[optB88-vdW//rev-vdW-DF2] the reaction cyclo[CCCH2CHCHCHCHCH]* → cyclo[CCCH2CHCCHCHCH]* + H* on Rh(100) (remark: not checked against measurements): energy of reaction with all species adsorbed separately = 0.11 eV
[optB88-vdW//rev-vdW-DF2] dissociation of Mo(NH₂)(PF₃)₄* into Mo(NH₂)(PF₃)₃* and PF₃* on Mo/N-terminated β-Mo₂N(001) (remark: this method puts whole depositions too far uphill): energy of reaction with all species adsorbed separately = -0.75 eV
[RPBE//rev-vdW-DF2] H₂O* → OH* + H* on Mo(110) precovered with 1.8 CH₂CHCHCH₂/nm², simulation cell of 1.12 nm² in the surface plane (remark: not checked against measurements; the layer has a lower arrangement that the search missed): energy of reaction with all species adsorbed separately = -1.18 eV
[rev-vdW-DF2 on r2SCAN+rVV10 geometries] glassy Si₂N₂O, reaction Si-O + CH3OH → Si-OCH3 + H-O of one molecule with one Si-O bond, for cleavage of one 1.63 Å bond chosen for its low transition- and final-state energies, with attack on Si bound to 3 O and 1 N, the leaving O bridging 2 Si at 120° (remark: the same calculation in r2SCAN+rVV10 missed its lab check on reaction energies; a learned potential made the glass; the attacked bond doesn't fully break): energy of the product minus that of the free molecule plus the empty glass = -0.48 eV
[r2SCAN+rVV10] amorphous SiO₂ containing one OH for every six silicon atoms (simulated as Si₃₆O₇₅H₆), reaction Si-O + H2S → Si-SH + H-O of one molecule with one Si-O bond, site selected as typical, Si–O distance 1.61 Å, first shell of 4 O for the attacked Si and 2 Si for the leaving O, Si–O–Si = 150° (remark: this method missed its lab check on reaction energies; the glass is a bond-switching model): energy of the product minus that of the free molecule plus the empty glass = 1.64 eV
[r2SCAN+rVV10//rev-vdW-DF2] elementary step CH₃CH(CH₃)NC(CH₂)NCH(CH₃)CH₃* → CH₃CH(CH₃)NC(CH₂)NC(CH₃)CH₃* + H* on the Al/Cu-terminated η2-CuAl(001) surface, with cell axes ordered b < c < a (remark: not checked against measurements): energy of reaction with all species adsorbed separately = 0.84 eV
[optB88-vdW//rev-vdW-DF2] reaction Ir(C2H4)2(Cp)* → Ir(C2H4)(Cp)* + C2H4* on Ir(211) precovered with 4.4 CO per nm², simulation cell of 1.82 nm² in the surface plane (remark: this method puts whole depositions too far uphill; an adsorbate's ring lies on the surface, and has nearly left its metal): energy of reaction with all species adsorbed separately = -1.14 eV
[RPBE//r2SCAN+rVV10] CuCl(110), ligand transfer Cl* + Hdmae → dmae* + HCl (dmae = 2-dimethylaminoethoxide), which hands dmae to a top Cu atom (originally bonded to 3 Cl), 1.60 nm² cell (remark: not checked against measurements; the product has a lower form; the whole slab distorted, so it may not be the real surface): overall reaction energy, separated reactants to separated products = 1.77 eV, ΔE_des of the gaseous product = -0.14 eV
[r2SCAN+rVV10] Ge(111) with a monolayer of H (one on each outermost Ge atom), etch step (*Ge)3GeH + F(g) → (*Ge)3Ge• + HF(g) (F• taking H), periodic slab with a lateral area of 1.25 nm² (remark: not checked against measurements): overall reaction energy (isolated reactants to isolated products) = -2.82 eV
[optB88-vdW//rev-vdW-DF2] the reaction SiCl4* → SiCl3* + Cl* on Si-terminated NiSi2(111) precovered with 5.2 Cl per nm², 1.15 nm² cell (remark: not checked against measurements): energy of reaction with all species adsorbed separately = -0.20 eV
[r2SCAN+rVV10//rev-vdW-DF2] CH₃NH(ads) → CH₃N(ads) + H(ads) on RuAl(110) with mixed Al/Ru termination (remark: not checked against measurements; the slab's lower magnetic state isn't used): energy of reaction with all species adsorbed separately = -0.89 eV
[HSE06-D3(BJ)//r2SCAN+rVV10] amorphous InGaZnO4 with 6.9 OH per nm², reaction O-SiMe2(NMe2)* + H2O → O-SiMe2(OH)* + HNMe2 (co-reactant's ligand exchange; following O-H* + SiMe2(NMe2)2 → O-SiMe2(NMe2)* + HNMe2; the grafted Si is bonded to one O of the surface), 1.16 nm² cell (remark: not checked against measurements; one patch of a glass that a learned potential made; the by-product is still bonded): relative energy of the adsorbed product state before desorption (separated reactants = 0) = 0.31 eV
[r2SCAN+rVV10//rev-vdW-DF2] CH₃CHNH* → CH₃CNH* + H* on Pt(111) (remark: not checked against measurements): energy of reaction with all species adsorbed separately = -0.46 eV
[HSE06-D3(BJ)//r2SCAN+rVV10] (2×1) Si(100) with F on every dimer atom, one each, etch step F(g) → F (on its neighbour Si), with the surface's Si-Si parted (the first reaction of F• near the C-Si back bond of (*Si)2CF2; once the site has reacted with 1 F2; C in place of the reacting Si atom), lateral cell area of 1.18 nm² (remark: not checked against measurements; the path was followed in a higher electronic state): reaction energy from the separated reactants to the product = -3.07 eV
[HSE06-D3(BJ)//r2SCAN+rVV10] anatase TiO₂(001) ALD starting surface with 4.7 terminal hydroxyls (OH) per nm², reaction O-H* + SiH2(NEt2)2 → O-SiH2(NEt2)* + HNEt2 (first ligand exchange), 1.28 nm² slab cell (remark: not checked against measurements): reaction energy ΔE, separated reactants → separated products = -1.22 eV, energy change from separated reactants to products still adsorbed on the surface = -1.67 eV, energy of desorption of the gaseous product = 0.46 eV
[rev-vdW-DF2] reaction of Hf(CH₃O)* with H* forming Hf* and CH₃OH* on Hf/N-terminated HfN(100) (remark: this method puts whole depositions too far uphill): energy of reaction with all species adsorbed separately = 2.20 eV